DFT results

Compound  Space group  Functional  Remark  Result
monoclinic strontium silver scandium selenide (SrAgScSe3)  P2_1/m, no. 11  HSE06 with spin–orbit coupling  -  intrinsic conductivity normalised by the relaxation time τ at 600 K 5.7e-06 ×10¹⁸ per Ω m s
tetragonal silver aluminum telluride (AgAl5Te8)  P-42m, no. 111  r2SCAN with spin–orbit coupling  The undoped crystal's own electrons and holes change the coefficient by 10 μV/K or more up to 10¹⁸ per cm³ at 900 K, and the second set's often at heavier doping and lower temperature too. Those values hang on the gap, and on giving electrons and holes the same relaxation time. r2SCAN usually makes a gap too narrow. HSE06 gives these bands a gap of 1.63 eV  intrinsic σ/τ along the a axis at 600 K 6.1e-05 ×10¹⁸ per Ω m s; intrinsic c-axis conductivity normalised by the relaxation time τ at 600 K 2.3e-05 ×10¹⁸ per Ω m s
In2Se5  Cc  HSE06 with spin–orbit coupling  -  intrinsic electrical conductivity in the most conductive direction divided by the relaxation time at 900 K 8.3e-05 ×10¹⁸ per Ω m s; undoped conductivity-to-relaxation-time ratio in the second most conductive principal direction at 900 K 5e-05 ×10¹⁸ per Ω m s; undoped electrical conductivity over relaxation time along the third principal axis at 900 K 4e-05 ×10¹⁸ per Ω m s
hexagonal Al3BC  P6_3/mmc, no. 194  r2SCAN with spin–orbit coupling  The undoped crystal's own electrons and holes change the coefficient by 10 μV/K or more up to 10¹⁸ per cm³ at 600 K and up to 10¹⁹ at 900 K, and the second set's often at heavier doping and lower temperature too. Those values hang on the gap, and on giving electrons and holes the same relaxation time. r2SCAN usually makes a gap too narrow. HSE06 gives these bands a gap of 0.99 eV  intrinsic σ/τ along the a axis at 300 K 6e-06 ×10¹⁸ per Ω m s; intrinsic c-axis conductivity normalised by the relaxation time τ at 300 K 2.1e-06 ×10¹⁸ per Ω m s
trigonal VSrAsO6  P-31c, no. 163  r2SCAN with spin–orbit coupling  The holes are so heavy that they may hop rather than move in bands, which the calculation assumes  intrinsic σ/τ along the a axis at 900 K 0.00012 ×10¹⁸ per Ω m s
Cs2PtI6  Fm-3m  HSE06 with spin–orbit coupling  -  intrinsic conductivity normalised by the relaxation time τ at 600 K 0.00049 ×10¹⁸ per Ω m s; intrinsic conductivity normalised by the relaxation time τ at 900 K 0.026 ×10¹⁸ per Ω m s
tetragonal zirconium ruthenium platinum antimonide (Zr2RuPtSb2)  I-42d, no. 122  r2SCAN with spin–orbit coupling  The undoped crystal's own electrons and holes change the coefficient by 10 μV/K or more up to 10¹⁸ per cm³ at 900 K, and the second set's often at heavier doping and lower temperature too. Those values hang on the gap, and on giving electrons and holes the same relaxation time. HSE06 gives these bands a gap of 1.59 eV  intrinsic c-axis conductivity normalised by the relaxation time τ at 600 K 1.8e-05 ×10¹⁸ per Ω m s
NaCd4P3  R-3m  HSE06 with spin–orbit coupling  -  intrinsic σ/τ along the a axis at 300 K 4.2e-06 ×10¹⁸ per Ω m s; intrinsic c-axis conductivity normalised by the relaxation time τ at 300 K 1.4e-06 ×10¹⁸ per Ω m s
tetragonal mercury gold fluoride (HgAu2F8)  P4/mcc, no. 124  r2SCAN with spin–orbit coupling  -  intrinsic σ/τ along the a axis at 900 K 4e-05 ×10¹⁸ per Ω m s; intrinsic c-axis conductivity normalised by the relaxation time τ at 900 K 7.8e-05 ×10¹⁸ per Ω m s
Ba3Te2Se  P-3m1  HSE06 with spin–orbit coupling  -  intrinsic conductivity normalised by the relaxation time τ at 900 K 2e-05 ×10¹⁸ per Ω m s
Ga2SnSe4  Cccm  HSE06 with spin–orbit coupling  -  intrinsic conductivity normalised by the relaxation time τ at 900 K 4.5e-05 ×10¹⁸ per Ω m s
trigonal Ga2Ca2Se2S3  P-3m1, no. 164  r2SCAN with spin–orbit coupling  -  intrinsic conductivity normalised by the relaxation time τ at 600 K 1.8e-05 ×10¹⁸ per Ω m s
rhombohedral BiSb3Te6  R3m, no. 160  r2SCAN with spin–orbit coupling  The undoped crystal's own electrons and holes change the coefficient by 10 μV/K or more up to 10¹⁹ per cm³ at 300 K, up to 10¹⁹ at 600 K and up to 10²⁰ at 900 K, and the second set's often at heavier doping and lower temperature too. Those values hang on the gap, and on giving electrons and holes the same relaxation time. r2SCAN usually makes a gap too narrow. HSE06 gives these bands a gap of 0.13 eV  intrinsic c-axis conductivity normalised by the relaxation time τ at 300 K 0.21 ×10¹⁸ per Ω m s; intrinsic c-axis conductivity normalised by the relaxation time τ at 600 K 1.2 ×10¹⁸ per Ω m s; intrinsic c-axis conductivity normalised by the relaxation time τ at 900 K 2.5 ×10¹⁸ per Ω m s
monoclinic AuSb2S2  P2_1/m, no. 11  r2SCAN with spin–orbit coupling  The undoped crystal's own electrons and holes change the coefficient by 10 μV/K or more up to 10²¹ per cm³ at 300 K, up to 10²¹ at 600 K and up to 10²¹ at 900 K, and the second set's often at heavier doping and lower temperature too. Those values hang on the overlap, and on giving electrons and holes the same relaxation time. r2SCAN can close a real gap. HSE06 gives these bands no gap  undoped conductivity-to-relaxation-time ratio in the second most conductive principal direction at 300 K 70 ×10¹⁸ per Ω m s
SiAs4Te7  P-3m1  HSE06 with spin–orbit coupling  -  intrinsic σ/τ along the a axis at 300 K 0.16 ×10¹⁸ per Ω m s; intrinsic σ/τ along the a axis at 600 K 2.6 ×10¹⁸ per Ω m s; intrinsic σ/τ along the a axis at 900 K 8.0 ×10¹⁸ per Ω m s; intrinsic c-axis conductivity normalised by the relaxation time τ at 300 K 0.058 ×10¹⁸ per Ω m s; intrinsic c-axis conductivity normalised by the relaxation time τ at 600 K 1.1 ×10¹⁸ per Ω m s; intrinsic c-axis conductivity normalised by the relaxation time τ at 900 K 3.4 ×10¹⁸ per Ω m s
tetragonal barium scandium sulfide (Ba3Sc2S6)  I4/mmm, no. 139  r2SCAN with spin–orbit coupling  -  intrinsic conductivity normalised by the relaxation time τ at 600 K 1.1e-05 ×10¹⁸ per Ω m s
triclinic strontium molybdenum nitride (Sr5Mo2N7)  P-1, no. 2  HSE06 with spin–orbit coupling  -  intrinsic conductivity normalised by the relaxation time τ at 900 K 1.6e-05 ×10¹⁸ per Ω m s
hexagonal ordered InSe0.75S0.25  P6_3mc, no. 186  HSE06 with spin–orbit coupling  -  intrinsic σ/τ along the a axis at 600 K 1.4e-05 ×10¹⁸ per Ω m s; intrinsic σ/τ along the a axis at 900 K 0.0014 ×10¹⁸ per Ω m s; intrinsic c-axis conductivity normalised by the relaxation time τ at 600 K 2.9e-05 ×10¹⁸ per Ω m s
rhombohedral Ge4As2Te7  R-3m, no. 166  r2SCAN with spin–orbit coupling  The undoped crystal's own electrons and holes change the coefficient by 10 μV/K or more up to 10¹⁸ per cm³ at 300 K, up to 10¹⁹ at 600 K and up to 10²⁰ at 900 K, and the second set's often at heavier doping and lower temperature too. Those values hang on the gap, and on giving electrons and holes the same relaxation time. r2SCAN can close a real gap  intrinsic conductivity normalised by the relaxation time τ at 600 K 3.4 ×10¹⁸ per Ω m s; intrinsic conductivity normalised by the relaxation time τ at 900 K 8.2 ×10¹⁸ per Ω m s
perovskite SrTaO2N  I4/mcm  HSE06 with spin–orbit coupling  -  intrinsic conductivity normalised by the relaxation time τ at 900 K 7.8e-05 ×10¹⁸ per Ω m s
trigonal calcium digermanide  P-3m1, no. 164  HSE06 with spin–orbit coupling  -  intrinsic c-axis conductivity normalised by the relaxation time τ at 300 K 70 ×10¹⁸ per Ω m s; intrinsic c-axis conductivity normalised by the relaxation time τ at 600 K 64 ×10¹⁸ per Ω m s; intrinsic c-axis conductivity normalised by the relaxation time τ at 900 K 60 ×10¹⁸ per Ω m s
monoclinic strontium phosphide (Sr3P14)  P2_1/c, no. 14  r2SCAN with spin–orbit coupling  -  intrinsic conductivity normalised by the relaxation time τ at 900 K 4.2e-05 ×10¹⁸ per Ω m s
hexagonal thallium scandium sulfide (TlScS2)  P6_3/mmc, no. 194  HSE06 with spin–orbit coupling  -  intrinsic σ/τ along the a axis at 600 K 2.4e-05 ×10¹⁸ per Ω m s; intrinsic c-axis conductivity normalised by the relaxation time τ at 600 K 6.3e-05 ×10¹⁸ per Ω m s
SrYCuSe2S  Cmcm  r2SCAN with spin–orbit coupling  -  intrinsic σ/τ along the a axis at 600 K 1.6e-05 ×10¹⁸ per Ω m s; ratio of b-axis electrical conductivity to relaxation time at 600 K without doping 8.1e-06 ×10¹⁸ per Ω m s; intrinsic c-axis conductivity normalised by the relaxation time τ at 600 K 6.2e-06 ×10¹⁸ per Ω m s